{"compound": "Ba2PdAg3Sb4", "space_group": "P-4m2", "system": "neutral Ag interstitial, 30-atom cell", "method": "HSE06 hybrid DFT", "remark": "doubtful", "DOS near E_F (about ±0.4 eV) [states/eV per atom]": 0.305}
{"compound": "V2Sc2AsP3O16", "space_group": "No. 8", "method": "DFT (PBEsol)", "highest spin magnetic moment among all atomic sites [μ_B]": 1.421, "excess enthalpy over a mechanical mixture of C2/m ScVP2O8 and C2/m ScVAs2O8 [meV atom⁻¹]": 5.911}
{"compound": "Hf3C2Sn", "space_group": "P63/mmc", "system": "Bi substituting for Sn, 1 in 6", "method": "HSE06 hybrid DFT", "DOS near E_F (about ±0.4 eV) [states/eV per atom]": 0.223}
{"compound": "MgVRuCo", "space_group": "F-43m", "system": "neutral Ru vacancy, 32-atom cell", "method": "DFT (PBEsol)", "remark": "doubtful: the average over energy may be far from the value at the Fermi level itself, and can even change the other way", "DOS near E_F (about ±0.4 eV) [states/eV per atom]": 0.558}